tetragonal Ca4LaZn5 (No. 123)
functional: r²SCAN
width of hyperbolic range: 0.00 eV
mean interband ε2 from 800 to 2500 nm: 31